Simulation summary

Q: What does DFT (LDA) give for a film with its surfaces parallel to the (010) planes of FeCo$_{2}$B (with a thickness of about 10 Å)?
A: The magnetization M is 1.07 μB per atom.

Q: What does DFT-r2SCAN give for KGdTe$_{4}$(100) surface [P4/nbm] (10.1 Å slab)?
A: The magnetization M is 1.17 μB per atom.

Task: estimate the DFT-HSE06 result for the (001) surface of LiVSi2O6 [C2/c] (9.9 Å film).
Answer: magnetization M 0.20 μB per atom

Task: estimate the HLE16 result for CrAlF6 [R-3].
Answer: magnetization M 0.38 μB per atom

Task: estimate the DFT-PBEsol result for a film with its surfaces parallel to the (0001) planes of V$_{4}$Mo (~9 Å thick ({111} of the parent cubic lattice), outermost V replaced by Ti).
Answer: magnetization M 0.23 μB per atom

Q: What does DFT (LDA) give for La$_{2}$Ni$_{3}$MnSi$_{4}$ [P-4m2]?
A: The magnetization M is 0.22 μB per atom.

Task: estimate the DFT-r2SCAN result for Mn$_{2}$CrCGe [I4/mcm].
Answer: magnetization M 1.11 μB per atom

Task: estimate the EV93 result for a 2D form of CoC$_{4}$N$_{2}$H$_{4}$Cl$_{2}$ [Cmmm] (3 monolayers).
Answer: magnetization M 0.23 μB per atom